Computed values

| Compound | Symmetry | Case | Theory | Result |
|---|---|---|---|---|
| ordered Cs0.5K1.5S | P-4m2, #115 | - | GGA-PBEsol | lowest optical phonon frequency at Γ (imaginary shown as negative) 56.61 cm⁻¹; average electronic part of the relative permittivity 3.322; isotropically averaged refractive index n(λ → ∞) 1.823; n_e − n_o 0.004 |
| LaInCN2O2 | P3m1, #156 | - | GGA-PBEsol | E_f -1.35 eV atom⁻¹ |
| CuCo5 | P-62m, #189 | - | optB88-vdW | magnetic moment 1.30 μB/atom |
| BaYSe2F | P4/mmm, #123 | -3% biaxial strain in the (001) plane | QSGW | computed direct band gap 3.547 eV |